r2SCAN run on BiSbO2Se2 (Cmmm, no. 65) finished: calculated energy band gap = 0.00 eV